Calculated properties

| compound | symmetry | case | method | remark | result | experiment |
|---|---|---|---|---|---|---|
| FeNi2O4 | Fd-3m | - | DFT (PBE) | doubtful: a missing or small moment may come from starting with too little spin, or none | DOS within ~0.4 eV of EF 0.814 states/eV per atom | - |
| cubic La2O3 | Ia-3 | +1.6% biaxial strain in the (111) plane | HSE06@PBE | - | theoretical Eg^dir 5.269 eV | La2O3 (C-form, Ia-3): optical gap = 5.6 eV (film, onset of strong absorption, UV absorption edge) |
| Ni-Cu-Al compound NiCuAl2 | P4/mmm | under biaxial strain of +3.6% in the (001) plane, other dimensions fixed | PW91 | - | theoretical band gap 0.00 eV | - |
| Mn2PCl | R-3m | at 6 GPa | DFT (PBE) | - | mean atomic volume 16.3 Å3/atom | - |
| CdAl3 | P-6m2 | - | PET-MAD-S 1.6 (machine-learned potential) | without LO-TO splitting | highest phonon wavenumber at q = 0 (without LO–TO splitting) 309 1/cm | - |
| magnesium cadmium zinc sulfide Mg2CdZnS4 | P4mm | P = 3 GPa | DFT (PBEsol) | - | cell parameter a 3.646 Å; unit cell dimension c 10.31 Å; calculated density 4.298 g/cm^3; average distance from each atom to its closest neighbor 2.527 Å; shortest Zn–neighbor distance in the first coordination shell 2.481 Å; longest Zn–X distance (X = first-shell neighbor) 2.578 Å | - |
| Sc-V-Co-Cu compound Sc2V2CoCu | P4/mmm | - | DFT (PBE) | - | net spin moment 0.13 μB per atom | - |
| WMo3S3Se5 | P3m1 | -3.6% biaxial strain in the (0001) plane | DFT (PBEsol) | - | theoretical Eg^dir 1.278 eV | - |
| Al6N5Sb | Cm | - | MACE-MPA-0 (machine-learned potential) | - | wavenumber of the lowest-lying optical phonon at the Brillouin zone centre (negative if imaginary) 80.54 1/cm | - |
| ordered Ge0.25Si0.75O2 | P-4 | +1% (001) biaxial strain | DFT (PBEsol) | - | mean atomic volume 15.5 Å3/atom | - |
| BC2As | Pmm2 | +2% biaxial strain in the (100) plane | PET-MAD-S 1.6 (machine-learned potential) | - | mean atomic volume 9.2 Å3/atom | - |
| spinel Y2CdSe4 | Fd-3m | - | DFT (PBE) | - | me* 0.15 m0 | - |